Simulation summary

amorphous SiOₓ with x = 1.75 (modelled as Si40O70), reaction Si-O + HF → Si-F + H-O of one molecule with one Si-O bond, at one 1.63 Å bond picked for a low product, with the attacked Si bonded to 4 O, and the leaving O to 2 Si at an angle of 139° to the bond, at the transition state / r2SCAN+rVV10 (remark: the glass is a bond-switching model) / Bader charge of the attacked Si: 3.27 e / Bader charge of the leaving O: -1.56 e / Bader charge of the molecule's F: -0.79 e / Bader charge of the transferred H: 0.68 e